wurtzite gallium nitride (P6_3mc, #186), calcium–scandium complex (Ca_{Ga}–Sc_{Ga}), charge +1, spin 1, about Cs symmetry, nucleus: Sc with 4 N at 2.02 to 2.08 Å, part of the defect, 4.84 Å from the atom with the most spin by PBEsol on HSE06 geometries (remark: transition-metal guests' couplings missed their lab check) -> scandium-45 isotropic hyperfine constant -0.64 MHz, axial ⁴⁵Sc HFC parameter b (A_∥ = A_iso + 2b) -0.04 MHz